AsLa2Pt4Sb3 [P-4m2] was studied in r2SCAN meta-GGA, where its colour CIELAB (L*) equals 75, its colour CIELAB (a*) equals -2, its colour CIELAB (b*) equals 1 and its colour CIELAB (C*) equals 2.
Within r2SCAN meta-GGA, Al3Ga3Sc2 [Pmmm] is found to have a colour CIELAB (L*) of 85, a colour CIELAB (a*) of -3, a colour CIELAB (b*) of -2 and a colour CIELAB (C*) of 3.
AuPdPt [P3m1] was studied in r2SCAN meta-GGA, where its colour CIELAB (L*) equals 86, its colour CIELAB (a*) equals 1, its colour CIELAB (b*) equals 4 and its colour CIELAB (C*) equals 4.
Nb2VW8 [C2/m] was studied in r2SCAN meta-GGA, where its colour CIELAB (L*) equals 80, its colour CIELAB (a*) equals 2, its colour CIELAB (b*) equals 2 and its colour CIELAB (C*) equals 3.
Al2NiSc3 [P4/mmm] was studied in r2SCAN meta-GGA, where its colour CIELAB (L*) equals 77, its colour CIELAB (a*) equals -2, its colour CIELAB (b*) equals 4 and its colour CIELAB (C*) equals 4.
LaTeS [P4/nmm] was studied in r2SCAN+rVV10, where its colour CIELAB (L*) equals 68, its colour CIELAB (a*) equals 5, its colour CIELAB (b*) equals 26 and its colour CIELAB (C*) equals 26.
BiGa4Zn [C2/m] was studied in r2SCAN meta-GGA, where its colour CIELAB (L*) equals 87, its colour CIELAB (a*) equals 0.00, its colour CIELAB (b*) equals -2 and its colour CIELAB (C*) equals 2.
Within r2SCAN meta-GGA, Li5S8Zr3 [R-3m] is found to have a colour CIELAB (L*) of 54, a colour CIELAB (a*) of 2, a colour CIELAB (b*) of -10 and a colour CIELAB (C*) of 11.
AgAl2Mg [Cmcm] was studied in r2SCAN meta-GGA, where its colour CIELAB (L*) equals 84, its colour CIELAB (a*) equals 3, its colour CIELAB (b*) equals -6 and its colour CIELAB (C*) equals 7.
AgLaSn2 [Cmcm] was studied in r2SCAN meta-GGA, where its colour CIELAB (L*) equals 79, its colour CIELAB (a*) equals -2, its colour CIELAB (b*) equals 0.00 and its colour CIELAB (C*) equals 2.
AgAuCaY [F-43m] was studied in r2SCAN meta-GGA, where its colour CIELAB (L*) equals 67, its colour CIELAB (a*) equals 17, its colour CIELAB (b*) equals 3 and its colour CIELAB (C*) equals 17.
GeInPd2Sr [P4/nmm] was studied in r2SCAN meta-GGA, where its colour CIELAB (L*) equals 85, its colour CIELAB (a*) equals -3, its colour CIELAB (b*) equals 21 and its colour CIELAB (C*) equals 21.
LaRh3Sb [Cmcm] was studied in r2SCAN meta-GGA, where its colour CIELAB (L*) equals 78, its colour CIELAB (a*) equals 1, its colour CIELAB (b*) equals 0.00 and its colour CIELAB (C*) equals 1.
PrPt [Pnma] was studied in r2SCAN meta-GGA, where its colour CIELAB (L*) equals 73, its colour CIELAB (a*) equals -2, its colour CIELAB (b*) equals -5 and its colour CIELAB (C*) equals 5.
Ti2IrGa [Cmmm] was studied in r2SCAN meta-GGA, where its colour CIELAB (L*) equals 78, its colour CIELAB (a*) equals 0.00, its colour CIELAB (b*) equals 0.00 and its colour CIELAB (C*) equals 0.00.
Within r2SCAN meta-GGA, Ti2TaZn [P4/mmm] is found to have a colour CIELAB (L*) of 78, a colour CIELAB (a*) of -1, a colour CIELAB (b*) of 0.00 and a colour CIELAB (C*) of 1.
CuMgPtY [F-43m] was studied in r2SCAN meta-GGA, where its colour CIELAB (L*) equals 79, its colour CIELAB (a*) equals 0.00, its colour CIELAB (b*) equals 25 and its colour CIELAB (C*) equals 25.
Within r2SCAN meta-GGA, FeGaMn [I4mm] is found to have a colour CIELAB (L*) of 75, a colour CIELAB (a*) of -2, a colour CIELAB (b*) of 2 and a colour CIELAB (C*) of 3.
Within r2SCAN+rVV10, Ca3InP [C2/m] is found to have a colour CIELAB (L*) of 71, a colour CIELAB (a*) of -3, a colour CIELAB (b*) of 2 and a colour CIELAB (C*) of 3.
CuSe2 [Pnnm] was studied in r2SCAN meta-GGA, where its colour CIELAB (L*) equals 62, its colour CIELAB (a*) equals 0.00, its colour CIELAB (b*) equals -11 and its colour CIELAB (C*) equals 11.
AuIn4Sr5 [P4/mmm] was studied in r2SCAN meta-GGA, where its colour CIELAB (L*) equals 80, its colour CIELAB (a*) equals 5, its colour CIELAB (b*) equals 2 and its colour CIELAB (C*) equals 5.
Heusler Pd2SnTi [Fm-3m] was studied in r2SCAN meta-GGA, where its colour CIELAB (L*) equals 75, its colour CIELAB (a*) equals -5, its colour CIELAB (b*) equals 5 and its colour CIELAB (C*) equals 7.
Mg4Rh5Zr [P4/mmm] was studied in r2SCAN meta-GGA, where its colour CIELAB (L*) equals 77, its colour CIELAB (a*) equals 1, its colour CIELAB (b*) equals 3 and its colour CIELAB (C*) equals 3.
Within r2SCAN meta-GGA, NbMoB2 [Pmc21] is found to have a colour CIELAB (L*) of 77, a colour CIELAB (a*) of -1, a colour CIELAB (b*) of 1 and a colour CIELAB (C*) of 2.
Within r2SCAN meta-GGA, Ti5Au2C3 [R-3m] is found to have a colour CIELAB (L*) of 75, a colour CIELAB (a*) of 0.00, a colour CIELAB (b*) of 1 and a colour CIELAB (C*) of 1.
Within r2SCAN meta-GGA, PuAl3 [Pm-3m] is found to have a colour CIELAB (L*) of 78, a colour CIELAB (a*) of -1, a colour CIELAB (b*) of 1 and a colour CIELAB (C*) of 1.
Pd6Pt2Zr [C2/m] was studied in r2SCAN meta-GGA, where its colour CIELAB (L*) equals 82, its colour CIELAB (a*) equals 2, its colour CIELAB (b*) equals 4 and its colour CIELAB (C*) equals 4.
Within r2SCAN+rVV10, BiCCa2La [P4/mmm] is found to have a colour CIELAB (L*) of 67, a colour CIELAB (a*) of -1, a colour CIELAB (b*) of -3 and a colour CIELAB (C*) of 3.
C2Hf2InTa [P63/mmc] was studied in r2SCAN meta-GGA, where its colour CIELAB (L*) equals 79, its colour CIELAB (a*) equals -2, its colour CIELAB (b*) equals 6 and its colour CIELAB (C*) equals 7.
Within r2SCAN meta-GGA, Ag7Mg2Sr3 [R-3m] is found to have a colour CIELAB (L*) of 91, a colour CIELAB (a*) of 0.00, a colour CIELAB (b*) of 3 and a colour CIELAB (C*) of 3.
Within r2SCAN meta-GGA, BaPdPtAl2 [P4/nmm] is found to have a colour CIELAB (L*) of 84, a colour CIELAB (a*) of -4, a colour CIELAB (b*) of 11 and a colour CIELAB (C*) of 11.
Within r2SCAN+rVV10, Ag2Br9Cs3Pd [P-3m1] is found to have a colour CIELAB (L*) of 54, a colour CIELAB (a*) of 16, a colour CIELAB (b*) of 34 and a colour CIELAB (C*) of 38.